KNa3Ag2SbBi (space group Pm) / GGA-PBEsol / average distance from Na to its 15 nearest neighbors 3.651 Å / average distance from K to its 15 nearest neighbors 3.658 Å